Simulation summary

| Crystal | Functional | Remark | Ni interstitial/interstitialcy migration energy, [310] direction [eV] | Ni interstitial/interstitialcy migration energy, [-130] direction [eV] |
|---|---|---|---|---|
| Ni diffusion along the Σ5 (001) twist grain boundary in fcc Cu | RPBE | the same calculation in r2SCAN missed its lab check; may depend on the cell's width | 0.27 | 0.27 |